Formula & Functional & net magnetization [μB per atom] \\
\hline
filled skutterudite Os$_{4}$CeP$_{12}$ & DFT-r2SCAN & 0.00 \\